formula, space group, system, method, net spin moment [μB per atom]
MoCo5, Cmmm, "+3% biaxial strain in the (100) plane, other dimensions held", BEEF-vdW, 0.93
La2FeIr4Sn3, P-4m2, -, optB86b-vdW, 0.26
rhombohedral PtV2Ge4, R-3m, -, HISS, 0.71
monoclinic Co2Pt3Ni3, Cm, -, r2SCAN, 0.87